compound & case & functional & remark & result \\
\hline
surface dissociation step CH$_3$CHCH$_2$* + * → CH$_3$CHCH* + H* on Al/Rh-terminated RhAl(110) & - & optB88-vdW//rev-vdW-DF2 & not checked against measurements & reaction energy (each species adsorbed separately) 0.26 eV \\
Zr(NMe2)4 adsorbed on bare Cu(111) & coverage 0.67 per nm², intact & vdW-DF2 & the same calculation in r2SCAN+rVV10 missed its lab check & adsorption energy (negative if bound) -0.91 eV \\
the aqueous oxidation of the Ge-Si bond of Ge(SiH3)2(OH)-SiH3 (a cluster model of SiGe) by H2O2 & 3 further explicit waters, etchant at 1 mol/L, multistep oxidation & ωB97M-V/C-PCM//B3LYP-D4 & this method missed its lab check & Gibbs energy of the product complex relative to the separated reactants (25 °C) -426.3 kJ/mol \\
otherwise H-covered Si(001)-2×1 & reaction SiH2(g) → SiH2* (addition to dangling bonds; the Si atom bridges the two sites) at the two atoms of one dimer (bare Ge and bare Ge), 2.36 nm² cell & RPBE//r²SCAN+rVV10 & not checked against measurements; a structure isn't fully relaxed; other bonds change too; the product isn't quite the equation's & reaction energy (from the separated reactants to the product) -1.84 eV \\